Formula, Case, Theory, Pb–O distance to the 3 nearest O neighbors [Å], Force constant k of the Pb–O stretch (3 nearest O atoms) [eV/Å²], Pb–O distance (4th to 6th nearest O atoms) [Å], Radial spring constant between lead and the 4th to 6th closest oxygen atoms [eV/Å²]
sapphire (Al2O3), "Pb substituting for Al, in the q = +1 charge state", GGA-PBEsol, 2.03, 15.6, 2.20, 6.2